First-principles data

Q: What does SevenNet-0 (machine-learned potential) give for the yttrium scandium indium nitride YSc₆InN₈ (C2/m)?
A: The E_f is -1.64 eV atom⁻¹.

Task: estimate the PBEsol result for Mo2CrN (P63/mmc).
Answer: a-axis lattice constant 2.848 angstrom, c-axis length 13.85 angstrom, theoretical density 8.807 g/cc and nearest-neighbor distance averaged over all atoms 2.257 angstrom

Q: What does WC give for the Sc-V-Ru compound Sc₃VRu₄ (R3̄m) ((0001) plane strained biaxially by -1.5%)?
A: The DOS near E_F (about ±0.2 eV) is 0.575 states/eV per atom.

Q: What does PBEsol give for the thallium rubidium potassium chloride TlRbK₂Cl₄ (P2/m)?
A: The isotropic shear modulus μ (Hill approximation) is 9.05 GPa, the Hill-averaged Young's modulus is 23.46 GPa, the median optical transition energy is 8.470 eV, the Voigt-Reuss-Hill Poisson ratio ν_VRH is 0.297 and the polycrystalline longitudinal elastic wave velocity v_l is 3.070 km s⁻¹.

Q: What does PBEsol give for the Ca-Ag compound CaAg₂ (Imma) ((001) plane strained biaxially by +2%)?
A: The ΔE vs. the undeformed cell is 3.326 meV atom⁻¹ and the average in-plane stress (tensile positive) is 1.173 GPa.

Q: What does PBEsol give for Mg₃Zn₄Se₃Te₄ (R3m)?
A: The V/N is 27.5 Å³ per atom.

Q: What does PET-OMAD-S (machine-learned potential) give for MgSbAlTe4 (I-4)?
A: The E_f is -0.29 eV atom⁻¹.

Q: What does rVV10 give for C₁₀H₁₀Cl₄N₂Pt (C2/m) (remark: without LO-TO splitting)?
A: The highest Γ-point phonon frequency is 3151 cm⁻¹.